Computed values

Formula & Theory & Smallest vertical gap relative to the band gap E_g, both from DD-r2SCANH [eV] \\
\hline
monoclinic ZnSiO3 pyroxene & DD-r²SCANH with spin-orbit coupling & 0.15 \\